Computed values

compound & method & remark & result \\
\hline
orthorhombic CaNb$_{2}$O$_{4}$ (100) deposited on cubic AlAs (110) & r2SCAN+rVV10 & - & ideal work of separation 0.975 J/m2; shortest nearest-neighbor distance across the interface 2.69 Å; interfacial dipole -0.340 eV \\
cubic NaH (100) deposited on hexagonal MoSe$_{2}$ (0001) & r2SCAN+rVV10 & - & ideal work of separation 0.250 J/m2; shortest nearest-neighbor distance across the interface 3.13 Å; interfacial dipole -0.407 eV \\
P-6m2 NbN(10-11) on Ia-3 La2O3(110) & r2SCAN+rVV10 & this method failed a lab check: work of separation & ideal work of separation 2.52 J/m2 \\
cubic Ar (100) deposited on orthorhombic SrBi$_{2}$Ta$_{2}$O$_{9}$ (100) & r2SCAN+rVV10 & - & ideal work of separation 0.163 J/m2; shortest nearest-neighbor distance across the interface 3.26 Å; interfacial dipole -0.375 eV \\